Calculated properties

Formula	System	Method	Remark	Isotropic ⁶⁹Ga hyperfine coupling a [MHz]	Axial ⁶⁹Ga hyperfine coupling b (A∥ = a + 2b) [MHz]
wurtzite gallium nitride	platinum substituting for gallium, charge 0, spin 3/2, about C3v symmetry, nucleus: Ga with 4 N at 1.95 to 1.96 Å, 5.17 Å from the atom with the most spin	DFT-HSE06	the isotropic part lacks core polarization	-1.91	0.15